First-principles data

compound, space group, system, method, substitution energy [eV]
CaFe4Sb12, Im-3, "Ge substituting for Sb, 1 in 24", PBEsol, 0.6
KNbO3, Amm2, "Ru substituting for Nb, 1 in 8", HSE06, 7.2